| formula | space group | system | functional | result | measured |
|---|---|---|---|---|---|
| orthorhombic Zr3Cu4Si4 | Immm | - | DFT-PBE | total magnetic moment per atom 0.00 μ_B/atom | - |
| tetragonal Tl2NiF4 | I4/mmm | - | r2SCAN+rVV10 | cell volume per atom 16.0 Å³/atom | - |
| tetragonal PdB2S4 | I4/m | - | hybrid DFT (HSE06) | calculated electronic band gap 2.58 eV | - |
| triclinic Ho3AuO6 | P-1 | - | DFT (r2SCAN) | cell volume per atom 13.3 Å³/atom | - |
| orthorhombic Na3GaSnO5 | Pna21 | - | DFT (r2SCAN) | D_calc 3.87 g/cm³; decomposition energy ΔEd (compound minus competing phases) 127 meV atom⁻¹; cohesive energy 4.21 eV per atom | - |
| orthorhombic MoNiSi | Pnma | - | DFT (r2SCAN) | ΔHf -0.48 eV per atom | - |
| LuAsO3 | Pnma | - | r2SCAN+rVV10 | total magnetic moment per atom 0.00 μ_B/atom | - |
| tetragonal ScPt2In | I4/mmm | - | DFT (r2SCAN) | B0 159 GPa | - |
| monoclinic Cs2P4O11 | C2 | - | DFT (r2SCAN) | ΔHf -2.30 eV per atom | - |
| MoSi2-type Ti2Zn | - | - | DFT (r2SCAN) | total magnetic moment per atom 0.00 μ_B/atom | - |
| rhombohedral Ba2BiScO6 | R-3 | NSP calculation | DFT-PBE | ΔHf -2.41 eV per atom | - |
| monoclinic Cs2NaAcI6 | C2/m | - | hybrid DFT (HSE06) | calculated electronic band gap 4.50 eV | - |
| ilmenite-type NiMnO3 | - | - | r2SCAN+rVV10 | largest local moment 2.41 μB; magnetization 0.25 T; energy of the lowest non-ferromagnetic order relative to the ferromagnetic state -120 meV per magnetic atom | ordered moment 2.2 μB (for Mn, neutron diffraction), saturation magnetisation 0.126 T (ilmenite, 298 K) |
| tetragonal LiGaH4 | I41/amd | - | DFT-PBEsol | cell volume per atom 10.0 Å³/atom | - |
| trigonal LaTiTaO6 | P-31c | - | DFT-PBE | ΔHf -3.18 eV per atom | - |
| tetragonal RbAuSe2 | P4/mbm | - | r2SCAN+rVV10 | D_calc 6.34 g/cm³; decomposition energy ΔEd (compound minus competing phases) -55 meV atom⁻¹; cohesive energy 3.20 eV per atom | - |